Simulation summary

Within MACE-MPA-0 (machine-learned potential), Co6Pd [P-3m1] is found to have a Hill-averaged shear modulus GH of 88.34 GPa, an E_VRH of 229.8 GPa, an elastic stiffness constant C11 of 324.1 GPa, an elastic stiffness constant C12 of 148.4 GPa, an elastic stiffness constant C13 of 104.3 GPa and an elastic stiffness constant C33 of 366.6 GPa.

Within EAM (force field), a (110) slab of TiPt2Al [P4/mmm] (slab thickness = 6.0 Å) is found to have a specific surface energy of 1.7 J/m².

MgScIrNi [F-43m] was studied in DFT (PBEsol), where its bulk modulus equals 138 GPa.

Within DFT (PBEsol), ordered Mg0.5Cd0.5S0.25Te0.75 [Cm] is found to have a ΔEf of -0.7 eV atom⁻¹.

The (100) surface of In5As2Sb3 [C2/m] (11.9 Å film) was studied in HSE12s, where its theoretical energy gap equals 0.0 eV. Experimentally, bulk InAs0.4Sb0.6 (alloy, F-43m) has an optical gap of 0.1 eV (298 K, approximate composition of gap minimum; may be raised by Moss-Burstein shift, optical absorption).

The (001) surface of Pd2In [Pnma] (8.2 Å film) was studied in DFT (r2SCAN), where its density of electronic states g(E) within roughly 0.2 eV on either side of the Fermi level equals 0.364 states/eV per atom.

A (10-10) slab of Ca2RhZn3 [P63/mmc] (slab thickness = 4.6 Å) was studied in MACE-MPA-0 (machine-learned potential), where its specific surface energy equals 0.7 J/m².

NaGaSi [P63/mmc] was studied in hybrid DFT (HSE06) (remark: doubtful: it includes the strain energy of another functional's geometry), where its ΔEf equals -0.1 eV atom⁻¹.

Within WC, ordered ZnTe0.25S0.25Se0.5 [Pm] is found to have a ΔEf of -0.6 eV atom⁻¹.

ordered Sr0.7Ca0.3 [P-1] was studied in DFT (PBEsol), where its θD from elastic constants equals 144.2 K.

A neutral Te vacancy (site 1 of 2) in Y8ZnTe4Se3 [R-3m] (32-atom cell) was studied in DFT (PBEsol), where its density of electronic states g(E) within roughly 0.4 eV on either side of the Fermi level equals 0.546 states/eV per atom.

A substitutional Au impurity at the Se site (Au_Se) (4-fold site) in Bi2Se3O10 [C2/c] (1 in every 6 substituted) was studied in MS1 (remark: doubtful: it includes the strain energy of another functional's geometry), where its ΔE_sub equals 5.6 eV.

A (101) slab of Mg2Pt4Pd2B [I4/mmm] (slab thickness = 4.6 Å) was studied in DFT (r2SCAN), where its density of electronic states g(E) within roughly 0.2 eV on either side of the Fermi level equals 0.660 states/eV per atom.

Within SG4, a substitutional In impurity at the Ga site (In_Ga) (4-fold site) in Ba2CuGa3Ge4 [C222] (1 in every 9 substituted) (remark: doubtful: it includes the strain energy of another functional's geometry) is found to have a ΔE_sub of 0.4 eV.

rubidium hydrosulfide [R3m] was studied in hybrid DFT (HSE06), where its ΔEf equals -0.8 eV atom⁻¹. Measurements on RbHS (R-3m) find a formation enthalpy of -62.4 kcal/mol (298 K).

Within MACE-MPA-0 (machine-learned potential), SnPd7Te8 [Cm] (well-separated dopants) is found to have an energy change ΔE on forming the pair from isolated defects of -0.026 eV.

Within MACE-MPA-0 (machine-learned potential), a neutral Cu-on-Ni antisite in V2NiCu [P4/mmm] (36-atom cell, from the pure elements) is found to have an energy of formation of 0.5 eV.

ordered Na0.5Li0.5BeSb [P4mm] was studied in hybrid DFT (HSE06), where its theoretical energy gap equals 1.3 eV.

Within DFT (r2SCAN), RhPSe [P213] is found to have an optical absorption threshold at 10 per micron of 1.883 eV, a power reflection coefficient at 589 nm of 53.50 %, a refractive index n (λ = 589 nm) of 5.960, an optical extinction coefficient at a wavelength of 589 nm of 1.682, a refractive index n (λ = 193 nm) of 1.399 and an optical extinction coefficient at a wavelength of 193 nm of 2.330.

A neutral vacancy on the Bi sublattice (V_Bi) in bismuth tungstate [P42/mnm] (36-atom simulation cell) was studied in DFT (r2SCAN), where its theoretical maximum gap around the Fermi energy equals 0.781 eV and its theoretical gap between the highest occupied and lowest unoccupied levels equals 0.000 eV.

A neutral vacancy on the Pt sublattice (V_Pt) (11-fold site) in Pt2Zn3Sn2 [P63/mmc] (42-atom supercell, referenced to the pure elements) was studied in PET-MAD-S 1.6 (machine-learned potential), where its energy of formation equals 2.4 eV.

A neutral Ta vacancy in TaRu3 [P63/mmc] (24-atom cell, Ru-rich) was studied in rVV10, where its energy of formation equals 2.9 eV.

Within r²SCAN+rVV10, a substitutional Bi impurity at the Pd site (Bi_Pd) in SrPdPt2O6 [Cmmm] (1 in every 4 substituted) is found to have a ΔE_sub of 0.1 eV.

Pb substituting for In (site 3 of 5) in In5N3P2 [Cm] (1 in 15) was studied in AM05 (remark: doubtful: it includes the strain energy of another functional's geometry), where its ΔE_sub equals 1.4 eV.